First-principles data

| formula | symmetry | case | theory | remark | isotropic ²⁹Si hyperfine coupling a [MHz] | axial ²⁹Si hyperfine coupling b (A∥ = a + 2b) [MHz] |
|---|---|---|---|---|---|---|
| diamond cubic silicon | - | complex of substitutional S and substitutional As, charge 0, spin 1/2, about Cs symmetry, nucleus: Si with 4 Si at 2.36 to 2.37 Å, 5.87 Å from the atom with the most spin, mean of 2 alike | HSE | the cell is far too small for this state; the isotropic part lacks core polarization | -21.6 | -0.57 |
| 4H-SiC | P63mc | B on Si's site next to vanadium (V, which isn't a vacancy) on Si's site, 4H polytype, charge -1, spin 1/2, on the hexagonal site of Si and the quasi-cubic site of Si, about C1 symmetry, nucleus: Si with 4 C at 1.87 to 1.90 Å, 3.2 Å from the atom with the most spin | HSE | the isotropic part lacks core polarization | -25.9 | -1.78 |
| zirconium silicate (ZrSiO4) | No. 141 | complex of a vacant Si site and a substitutional P impurity at the Si site, charge 0, spin 1/2, about Cs symmetry, nucleus: Si with 4 O at 1.62 to 1.64 Å, 4.32 Å from the atom with the most spin, mean of 2 alike | DD-PBE0 on HSE06 geometries | the isotropic part lacks core polarization | 0.58 | -0.13 |
| alpha-quartz SiO2 | P3221 | C on O's site next to interstitial K, charge 0, spin 1/2, about C1 symmetry, nucleus: Si with 3 O at 1.61 to 1.65 Å and 1 C at 1.84 Å, part of the defect, 1.84 Å from the atom with the most spin | r2SCAN on HSE06 geometries | the isotropic part lacks core polarization | 45.5 | -1.64 |
| β-silicon nitride | - | substitutional vanadium impurity at the Si site, charge -1, spin 1, about Cs symmetry, nucleus: Si with 4 N at 1.67 to 1.75 Å, 3.07 Å from the atom with the most spin, mean of 2 alike | r2SCAN on HSE06 geometries | the isotropic part lacks core polarization | -10.6 | -0.51 |